Simulation summary

Task: estimate the PBEsol result for MgZnSn (P6<sub>3</sub>/mmc, no. 194).
Answer: volume 20.2 Å³/atom

Task: estimate the rMS-RPBEl result for WMnNiAl (F-43m, no. 216) (+3% shear, axes [001] and [110]).
Answer: density of states within about 0.2 eV of the Fermi level 1.048 states/eV per atom, mean Fermi velocity 2.720 10⁵ m/s, energy relative to the unstrained cell 4.846 meV/atom and shear stress 3.888 GPa

Q: What does revTPSS give for ScYO<sub>4</sub> (Cm, no. 8)?
A: The volume is 11.8 Å³/atom.

Q: What does PBEsol give for Cu<sub>2</sub>ZnSiS<sub>2</sub>Se<sub>2</sub> (Fmm2, no. 42) (-3% biaxial strain in (001), no Poisson relaxation)?
A: The mean in-plane stress, positive in tension is -6.230 GPa.

Q: What does AM05 give for Hf<sub>4</sub>CN (Cmmm, no. 65)?
A: The density of states within about 0.2 eV of the Fermi level is 0.483 states/eV per atom.

Q: What does PBEsol give for Hf2CSb (R-3m)?
A: The lowest optical phonon at the zone centre (negative if imaginary) is 88.97 cm⁻¹, the resistivity from phonons at 300 K (in the basal plane) is 22.10 μΩ cm, the resistivity from phonons at 300 K (along c) is 76.78 μΩ cm, the electron-phonon coupling constant λ is 0.699 and the electrons' mean free path at 300 K is 4.220 nm.

Task: estimate the PET-OMat-S (machine-learned potential) result for La<sub>2</sub>PtAu (R-3m, no. 166).
Answer: volume 28.9 Å³/atom

Task: estimate the r²SCAN result for Mo<sub>2</sub>RuNi (Pmm2, no. 25).
Answer: phonon-limited resistivity at 300 K 39.1 μΩ cm